DFT results

GaAl3AsP2Sb (Amm2) by GGA-PBEsol (remark: doubtful: the gap is so narrow that the bands may be inverted) → electron effective mass 0.10 m0
Br5 Ca1 Cl1 Li2 Mg1 (No. 1) by optB88-vdW → electron effective mass 0.36 m0
Al1 Ga1 Mg3 S6 (No. 160) by r2SCAN+D4 → electron effective mass 0.40 m0
AuCuIn2Te4 (I-42m) by HSE → electron effective mass 0.04 m0
ordered ZnS₀.₄Se₀.₂Te₀.₄ (No. 160) by r²SCAN → electron effective mass 0.15 m0
Ga3Al3P4As2 (P3m1) by rMS-RPBEl → electron effective mass 0.37 m0
Ba1 O6 Pd2 Ra1 (No. 156) by r2SCAN+D3(BJ) → electron effective mass 1.35 m0
La1 O3 Sb1 (No. 160) by r²SCAN → electron effective mass 0.77 m0
Ag5 Ba2 Bi1 S3 Se3 (No. 8) by rev-vdW-DF2 → electron effective mass 0.52 m0
Ba₂AlTaO₆ (barium aluminum tantalate) (No. 225) by r²SCAN → electron effective mass 0.93 m0
K2Ca2BiAs (P4mm) by rMS-RPBEl → electron effective mass 0.20 m0
Ba1 Bi2 Ca2 (No. 164) by GLLB-SC (remark: doubtful) → electron effective mass 0.52 m0